Simulation summary

When a (100)-oriented surface of ZnHg2S3 (space group Cmc21) (12.1 Å thick) is calculated with DFT (PBEsol), the electron affinity is 4.71 eV. When the (10-11) surface of Sc4HfN4 (space group R-3m) (11.0 Å film) is calculated with optB88-vdW, the work function is 3.58 eV. When Cd2SnSe3S (space group P1) is calculated with DFT (PBEsol), the mean electron effective mass is 0.10 electron masses. When a neutral Cu interstitial in VSn3S8 (space group R-3m) (24-atom cell) is calculated with HSE12s, the net spin moment of the cell is 3.008 μB and the largest spin moment on one atom is 1.829 μB. We ran r2SCAN meta-GGA on a neutral interstitial copper atom in CrBaSeO6 (space group C2) (simulation box of 27 atoms) (remark: doubtful) and found that its largest shift of a host atom is 0.258 Å. When a (010)-oriented surface of InScYN3 (space group Pmmn) (7.1 Å thick) is calculated with SCAN+rVV10 (remark: doubtful: it includes the strain energy of another functional's geometry), the surface energy is 1.22 J/m². When a neutral N interstitial in CaLa2Zn (space group P4/mmm) (32-atom cell, from the pure elements) is calculated with rev-vdW-DF2 (remark: doubtful: it includes the strain energy of another functional's geometry), the formation energy is -2.55 eV. We ran r2SCAN meta-GGA on a (101)-oriented surface of YCa3 (space group P4/nmm) (11.1 Å thick) and found that its mean distance to the nearest neighbour is 3.663 Å, its distance between the film's outermost nuclei is 10.25 Å and its shortest distance between two atoms is 3.371 Å. When the (010) surface of CdZn3S2Se2 (space group Cm) (7.9 Å film) is calculated with DFT (PBEsol), the ionization potential is 5.87 eV. We ran DFT (PBEsol) on a (010)-oriented surface of ZrMg2O4 (space group C2/m) (6.6 Å thick) and found that its calculated smallest direct gap is 3.168 eV. We ran DFT (PBEsol) on CdBeSe2 (space group Pna21) and found that its lowest optical phonon at the zone centre (negative if imaginary) is 47.69 cm⁻¹. We ran r2SCAN+D3(BJ) on Si4TeS7 (space group P1) and found that its shear modulus (Hill average) is 7.21 GPa, its Young's modulus (Hill average) is 18.63 GPa and its Poisson's ratio (Hill average) is 0.292.